witherite (BaCO3) (Pnma), holes by HSE06 with spin–orbit coupling -> (PF/τ)_max (300 K) 14 ×10¹⁰ W/(m K² s), (PF/τ)_max (600 K) 21 ×10¹⁰ W/(m K² s), (PF/τ)_max (900 K) 22 ×10¹⁰ W/(m K² s)
Janus SnSeS (No. 156), conduction electrons by r2SCAN with spin–orbit coupling (remark: The undoped crystal's own electrons and holes change the coefficient by 10 μV/K or more up to 10¹⁸ per cm³ at 900 K, and the second set's often at heavier doping and lower temperature too. Those values hang on the gap, and on giving electrons and holes the same relaxation time. r2SCAN usually makes a gap too narrow. HSE06 gives these bands a gap of 1.48 eV) -> (PF/τ)_max (300 K) 19 ×10¹⁰ W/(m K² s), (PF/τ)_max (600 K) 46 ×10¹⁰ W/(m K² s), (PF/τ)_max (900 K) 74 ×10¹⁰ W/(m K² s)
GeSb2Te4 (No. 55), conduction electrons by r2SCAN with spin–orbit coupling (remark: The undoped crystal's own electrons and holes change the coefficient by 10 μV/K or more up to 10¹⁸ per cm³ at 300 K, up to 10¹⁹ at 600 K and up to 10²⁰ at 900 K, and the second set's often at heavier doping and lower temperature too. Those values hang on the gap, and on giving electrons and holes the same relaxation time. r2SCAN usually makes a gap too narrow. HSE06 gives these bands a gap of 0.38 eV) -> (PF/τ)_max (300 K) 8.1 ×10¹⁰ W/(m K² s), (PF/τ)_max (600 K) 24 ×10¹⁰ W/(m K² s), (PF/τ)_max (900 K) 40 ×10¹⁰ W/(m K² s)
Li4MoO5 (P-1), electrons by r2SCAN with spin–orbit coupling -> (PF/τ)_max (300 K) 14 ×10¹⁰ W/(m K² s), (PF/τ)_max (600 K) 16 ×10¹⁰ W/(m K² s), (PF/τ)_max (900 K) 15 ×10¹⁰ W/(m K² s)